{"compound": "GaBP₂", "space_group": "P3m1", "system": "Zn replacing B (site 2 of 2), 1 in 8", "method": "hybrid DFT (HSE06)", "remark": "doubtful: it includes the strain energy of another functional's geometry", "energy of substitution [eV]": 0.44}
{"compound": "BaCaMgAu₂", "space_group": "I4̄m2", "system": "Ag replacing Mg, 1 in 5", "method": "PET-OMAD-S (machine-learned potential)", "energy of substitution [eV]": 0.09}
{"compound": "CsLi₂Br₃", "space_group": "P4̄m2", "system": "Te replacing Br (4-fold site), 1 in 24", "method": "DFT (r2SCAN)", "energy of substitution [eV]": 3.27}
{"compound": "AgCuSb", "space_group": "P4/nmm", "system": "As replacing Sb, 1 in 8", "method": "hybrid DFT (HSE06)", "remark": "doubtful: it includes the strain energy of another functional's geometry", "energy of substitution [eV]": 0.19}
{"compound": "AgCu3Al12", "space_group": "Fmmm", "system": "Li substituting for Cu (next to 4 Ag and 8 Al), 1 in 6", "method": "DFT (r2SCAN)", "energy of substitution [eV]": -0.14}
{"compound": "Cu₃PS₂Se₂", "space_group": "Pmn2₁", "system": "Te replacing Se (site 1 of 2), 1 in 8", "method": "PET-OMat-S+D3(BJ) (machine-learned potential)", "energy of substitution [eV]": 0.58}
{"compound": "ZrSe2", "space_group": "P4/nmm", "system": "Bi substituting for Se (8-fold site), 1 in 16", "method": "DFT-PBEsol", "energy of substitution [eV]": 2.06}
{"compound": "ordered In₀.₅Al₀.₅Se", "space_group": "I4/mcm", "system": "P replacing Se, 1 in 16", "method": "DFT-PBEsol", "energy of substitution [eV]": 1.43}
{"compound": "zircon-type YVO₄", "system": "Sc replacing Y, 1 in 6", "method": "DFT-PBEsol", "energy of substitution [eV]": 1.13}
{"compound": "In₃Al₃NP₅", "space_group": "P3m1", "system": "Fe replacing Al (site 1 of 3), 1 in 9", "method": "PET-OMat-S (machine-learned potential)", "energy of substitution [eV]": 2.21}
{"compound": "Zr₃GeO₈", "space_group": "I4̄2m", "system": "Pb replacing Ge, 1 in 4", "method": "WC", "remark": "doubtful: it includes the strain energy of another functional's geometry", "energy of substitution [eV]": 3.53}
{"compound": "HfCoSi", "space_group": "P4/nmm", "system": "Ni replacing Co, 1 in 8", "method": "DFT-PBEsol", "energy of substitution [eV]": 0.02}
{"compound": "PdAu₂Cu₄Sn₅", "space_group": "P3m1", "system": "Mn replacing Cu (site 1 of 4), 1 in 12", "method": "r2SCAN+rVV10", "remark": "doubtful: it includes the strain energy of another functional's geometry", "energy of substitution [eV]": -0.04}
{"compound": "Cu₂CdSiS₃Te", "space_group": "Cm", "system": "P replacing S (site 1 of 2), 1 in 12", "method": "hybrid DFT (HSE06)", "energy of substitution [eV]": 1.69}
{"compound": "MoGa₅", "space_group": "C2/c", "system": "Zn replacing Ga (10-fold site), 1 in 30", "method": "DFT-PBEsol", "energy of substitution [eV]": -0.07}
{"compound": "CuInSiTe₄", "space_group": "I4̄", "system": "Mn replacing Cu, 1 in 5", "method": "DFT (LDA)", "remark": "doubtful: it includes the strain energy of another functional's geometry", "energy of substitution [eV]": 1.24}